According to PBEsol, a nanosheet of ordered HfSe0.25S0.75Te (remark: doubtful: it includes the strain energy of another functional's geometry) has a mixing enthalpy ΔH_mix with respect to HfSeTe and HfSTe in the same 2D structure of -0.086 meV/atom.